Computed values

third transition state in the aqueous cleavage of the In-O bond of In(OH)2(H2O)-OIn(OH)2(H2O) (a cluster model of In2O3) by acetic acid, 3 further explicit waters, etchant at 1 mol/L, a path on which the metal first binds the new group; at this point: In-O breaks by ωB97M-V/SMD//B3LYP-D4 → Wiberg index of the scissile In–O bond to the leaving group 0.09, IAO charge on the central In atom 1.53 e, net atomic charge of the leaving O from IAO population analysis -0.91 e